Computed values

Within r2SCAN+rVV10, C16H15ClN2OS (#2) is found to have an electron effective mass at 9° from the normal to the ac plane of 3.0 m₀ and a m_e* at 7° from a of 15 m₀.
Na2MnAlS4 (#82) was studied in r²SCAN, where its VB1–VB2 splitting in the spin channel of the VBM equals 0.07 eV.